Simulation summary

Task: estimate the transition-state theory on optB88-vdW//r2SCAN+rVV10 result for the reaction Mo(CO)6 → Mo(CO)5* + CO at a full inhibitor layer of HCOOH (bound by HCOOH + NH2* → CHO2* + NH3; 4.3 per nm²) on amorphous Si₃N₄ surface with 4.3 NH₂ nm⁻² and 4.3 NH nm⁻² (1.16 nm² surface unit cell, gas-phase pressure of 10 Pa) (remark: not checked against measurements; an unconfirmed saddle; its edge-sharing tetrahedra may be unusually reactive; one patch of a glass that a learned potential made; the separated products may be too high; the slab has a lower form; with estimated vibrations).
Answer: common logarithm of the net per-site reaction rate in s⁻¹ at 150 °C, competition from other reactions ignored -7.9, common logarithm of the net per-site reaction rate in s⁻¹ at 250 °C, competition from other reactions ignored -6.4 and common logarithm of the net per-site reaction rate in s⁻¹ at 350 °C, competition from other reactions ignored -5.4

Q: What does transition-state theory on HSE06-D3(BJ)//r2SCAN+rVV10 give for the reaction F* + BuSH → SBu* + HF (BuSH = butanethiol) on amorphous SiO2 with 4.1 F per nm² (1.45 nm² cell, gas at 10 Pa) (remark: r2SCAN+rVV10 missed its lab check on sticking probabilities; one patch of a glass that a learned potential made; the slab has a lower form; with estimated vibrations)?
A: The common logarithm of the net per-site reaction rate in s⁻¹ at 150 °C, competition from other reactions ignored is -13.9, the common logarithm of the net per-site reaction rate in s⁻¹ at 250 °C, competition from other reactions ignored is -11.3, the common logarithm of the net per-site reaction rate in s⁻¹ at 350 °C, competition from other reactions ignored is -9.6 and the common logarithm of the net per-site reaction rate in s⁻¹ at 450 °C, competition from other reactions ignored is -8.3.

Task: estimate the transition-state theory on r2SCAN+rVV10 result for the reaction [S]* + Mo(NMe2)4 → NMe2* + [S]Mo(NMe2)3* (Mo(NMe2)4 = tetrakis(dimethylamido)molybdenum) at a full inhibitor layer of butanethiol (bound by BuSH → C4H9* + S* + ½ H2; 2.7 per nm²) on pristine W(110) (1.48 nm² surface unit cell, gas-phase pressure of 10 Pa) (remark: not checked against measurements; from a constrained structure, not a true saddle; the product can fall back, so it assumes a further step that takes 1 s; the top may be a constrained point on the way into the layer; with estimated vibrations).
Answer: common logarithm of the net per-site reaction rate in s⁻¹ at 150 °C, competition from other reactions ignored -9.5, common logarithm of the net per-site reaction rate in s⁻¹ at 250 °C, competition from other reactions ignored -11.1 and common logarithm of the net per-site reaction rate in s⁻¹ at 350 °C, competition from other reactions ignored -12.2

Task: estimate the transition-state theory on optB88-vdW//r2SCAN+rVV10 result for the reaction Ru(tmm)(CO)3 → Ru(tmm)(CO)2* + CO* (Ru(tmm)(CO)3 = tricarbonyl(trimethylenemethane)ruthenium) at a full inhibitor layer of (dimethylamino)trimethylsilane (bound by SiMe3(NMe2) → SiC5H14N* + ½ H2; 1.9 per nm²) on pristine Ru(0001) (1.57 nm² surface unit cell, gas-phase pressure of 10 Pa) (remark: not checked against measurements; from a constrained structure, not a true saddle; the inhibitors move aside, over an unknown barrier; the top may be a constrained point on the way into the layer; with estimated vibrations).
Answer: common logarithm of the net per-site reaction rate in s⁻¹ at 150 °C, competition from other reactions ignored -10.0, common logarithm of the net per-site reaction rate in s⁻¹ at 250 °C, competition from other reactions ignored -8.4 and common logarithm of the net per-site reaction rate in s⁻¹ at 350 °C, competition from other reactions ignored -7.3

Task: estimate the transition-state theory on ωB97M-V//r2SCAN+rVV10 result for the reaction Hf(MeCp)2Me(OMe) → Hf(MeCp)2(OMe)* + Me* (Hf(MeCp)2Me(OMe) = methoxo(methyl)bis(methylcyclopentadienyl)hafnium) on bare amorphous Al2O3 (1.11 nm² cell, gas at 10 Pa) (remark: r2SCAN+rVV10 missed its lab check on sticking probabilities; no saddle was found; one patch of a glass that a learned potential made; the adsorbed molecule has a nearly broken bond; the product can fall back, so it assumes a further step that takes 1 s).
Answer: common logarithm of the net per-site reaction rate in s⁻¹ at 150 °C, competition from other reactions ignored 4.1, common logarithm of the net per-site reaction rate in s⁻¹ at 250 °C, competition from other reactions ignored 4.1, common logarithm of the net per-site reaction rate in s⁻¹ at 350 °C, competition from other reactions ignored 4.0 and common logarithm of the net per-site reaction rate in s⁻¹ at 450 °C, competition from other reactions ignored 3.6